Simulation summary

We ran r²SCAN+U on orthorhombic U(PO4)Cl (Cmcm, No. 63) and found that its average U Bader charge is 2.76 e, its average P Bader charge is 3.90 e, its average O Bader charge is -1.49 e and its average Cl Bader charge is -0.68 e.
When C16H30Al2N2O2 (P-1) is calculated with r²SCAN+rVV10, the elastic modulus c45 is 0.9 GPa, the elastic modulus c46 is 0.4 GPa and the elastic modulus c56 is 3.1 GPa.
When rhombohedral Ti2MnPdSb2 (R3m, No. 160) is calculated with r2SCAN, the NN Ti–Mn separation is 2.56 Å, the NN Mn–Sb separation is 2.60 Å and the NN Ti–Pd separation is 2.66 Å.
We ran r2SCAN on TiVMo (P3m1) and found that its heat of formation is -0.1 eV/atom.